r2SCAN+U+rVV10 predicts that MnC6O6N2H6S2F6 (P-1, triclinic) has a magnitude of the N quadrupole coupling constant of 2.83 MHz, a frequency of the uppermost N NQR line of 2.13 MHz, an EFG tensor eigenvalue V_zz for S of -1.83 ×10²¹ V/m², an EFG asymmetry (S) of 0.11, a magnitude of the S quadrupole coupling constant of 3.08 MHz and a frequency of the uppermost S NQR line of 1.54 MHz.
DFT-r2SCAN gives V2Co9Al (P4/mmm) a magnitude of the Al quadrupole coupling constant of 0.587 MHz and a frequency of the uppermost Al NQR line of 0.176 MHz.
DFT-r2SCAN predicts that SrNiSiN (P4/nmm, tetragonal) has a magnitude of the N quadrupole coupling constant of 0.307 MHz and a frequency of the uppermost N NQR line of 0.230 MHz.
r2SCAN+rVV10 predicts that BaCaHgCl6 (P-31c, trigonal) has a magnitude of the Ca quadrupole coupling constant of 0.114 MHz, a frequency of the uppermost Ca NQR line of 0.024 MHz, an EFG tensor eigenvalue V_zz for Cl of 7.36 ×10²¹ V/m², an EFG asymmetry (Cl) of 0.66, a magnitude of the Cl quadrupole coupling constant of 14.5 MHz and a frequency of the uppermost Cl NQR line of 7.78 MHz.